Rb2CF6 [P-421m] by mTASK → theoretical difference between the minimum direct gap and the fundamental gap in mTASK 0.05 eV